Formula  Symmetry  Case  Theory  Remark  Result
originally adsorbate-free diamond(100) with rows of non-buckled dimers in 2×1 order, with 19.8 Cl nm⁻² added by adsorption  -  removal of one surface atom as CCl2(g), 1.01 nm² cell  rev-vdW-DF2//r²SCAN+rVV10  not checked against measurements; a rebuilt layer, which a real surface needn't reach; an upper bound; r2SCAN+rVV10's magnetism here may be an artefact  ΔE_removal at the most favorable site found, with any ligands drawn from the surface 4.66 eV
reaction ZrCp2Cl2* → ZrCp2Cl* + Cl* on Si-terminated ZrSi2(021) (axes c < a < b)  -  -  optB88-vdW//rev-vdW-DF2  the same calculation in rev-vdW-DF2 missed its lab check; DFT didn't follow the whole path  energy barrier for the surface reaction from the adsorbed initial state 0.33 eV; Ea,app (from the gas-phase reactant) -0.88 eV
wurtzite GaN  P63mc  interstitial Mo, in the lowest form on its migration path  r²SCAN  a rival form or path lies close; not checked against measurements  V_rel (q = +2, EF = VBM) 19.0 Å3; relaxation volume at charge +2, Fermi level at the bottom of the conduction band 30.4 Å3
clean Mo(110) surface  -  band of the wag of CH2 bonded to C and S (mixed with the rock of CH3 bonded to C; one mode per cell) at the reacting site after the step EtSH → SEt* + H* (EtSH dissociates at a bond to H), 1.1 nm² cell  r²SCAN+rVV10  not checked against measurements; the product may have lower forms  absolute IR intensity A per cell (E-field perpendicular to the surface) 8.4 km/mol